{"formula": "ScGa3Al2N6", "sg": "P-4m2", "case": "neutral Ga-on-Sc antisite, 48-atom cell, from the pure elements", "xc": "PBEsol", "energy of formation [eV]": 1.9}
{"formula": "InGaAsSb", "sg": "P4mm", "case": "Ge_{As} defect, substitution level 1/8", "xc": "HSE06", "average DOS within approximately ±0.4 eV of the Fermi level [states/eV per atom]": 0.313}
{"formula": "LuIrAl", "sg": "P-62m", "case": "(10-10) slab, film 6.0 angstroms in thickness", "xc": "r2SCAN", "average nearest-neighbor distance [angstrom]": 2.627, "extent of the slab's atomic coordinates along the surface normal [angstrom]": 4.703, "minimum nearest-neighbour distance [angstrom]": 2.508}
{"formula": "CuO", "sg": "P42/mmc", "case": "Pd_{Cu} defect, 12.5% Pd doping", "xc": "PBEsol", "average DOS within approximately ±0.4 eV of the Fermi level [states/eV per atom]": 0.553}
{"formula": "Ni3Cu7", "sg": "C2/m", "case": "(010) slab, film 5.3 angstroms in thickness", "xc": "PBEsol", "surface formation energy [J/m2]": 2.2}
{"formula": "ScRuCoP2", "sg": "I-4m2", "case": "(100) surface, 7.6 Å film", "xc": "MS0", "workfunction [eV]": 4.4}
{"formula": "V3Ni2", "sg": "I4/mmm", "case": "(101) surface, 9.9 Å film", "xc": "MACE-MPA-0 (machine-learned potential)", "surface formation energy [J/m2]": 2.7}
{"formula": "MgGaAlO4", "sg": "C2/m", "case": "neutral V_{Ga} defect, 42 atoms/cell", "xc": "PBEsol+D3(BJ)", "net spin magnetic moment per cell [μ_B]": 2.999, "maximum site-projected spin moment [μ_B]": 0.456}
{"formula": "TaFeB4", "sg": "P6/mmm", "case": "neutral V_{Ta} defect, 24-atom cell, chemical potentials of the pure elements", "xc": "HSE06", "remark": "doubtful: it includes the strain energy of another functional's geometry", "energy of formation [eV]": 3.3}
{"formula": "SiO2", "sg": "P1", "case": "Nb substituting for Si (site 2 of 4), 25% Nb", "xc": "WC", "net spin magnetic moment per cell [μ_B]": 1}
{"formula": "La8Ir3", "sg": "R-3", "case": "(0001) slab, film 12.2 angstroms in thickness", "xc": "BLYP", "remark": "doubtful: it includes the strain energy of another functional's geometry", "surface formation energy [J/m2]": 0.7}
{"formula": "TaTi3Si4", "sg": "Cmc21", "xc": "PET-OMAD-S (machine-learned potential)", "K_0 [GPa]": 158}
{"formula": "ScBiTe3", "case": "2D sheet", "xc": "PBEsol", "remark": "doubtful", "ionization potential [eV]": 5.8}
{"formula": "VMn2As", "sg": "Fm-3m", "case": "(110) surface, 16.0 Å film", "xc": "PET-OMat-S (machine-learned potential)", "surface formation energy [J/m2]": 1.7}
{"formula": "Ga5Al3AsSb7", "sg": "Pmm2", "case": "Cd substituting for Al (site 2 of 3), 1 in 6", "xc": "PBEsol", "theoretical electronic gap between occupied and empty levels [eV]": 0.000}
{"formula": "WPt", "sg": "Amm2", "case": "Co substituting for Pt (next to 4 Pt and 8 W), 1 in 18", "xc": "MACE-MPA-0 (machine-learned potential)", "substitution energy [eV]": 0.6}